Simulation summary

Within detailed balance with unit sticking on rev-vdW-DF2, atomic Cl adsorbate/Mo(111) system (remark: this method missed its lab check on binding energies) is found to have a lg(k_des/s⁻¹) at T = 200 °C of -32.6, a lg(k_des/s⁻¹) at T = 300 °C of -24.5 and a lg(k_des/s⁻¹) at T = 400 °C of -18.8. HfCp2Cl2 adsorbed on Ru(0001), with a full layer of H in fcc hollows (molecular adsorption, coverage 0.99 nm⁻²) was studied in rev-vdW-DF2 (remark: not checked against measurements), where its adsorption energy, negative when adsorption is favourable equals -0.63 eV.